{"compound": "AgHgBiS3", "space_group": "No. 9", "method": "r2SCAN meta-GGA", "computed E_g (direct) [eV]": 1.639}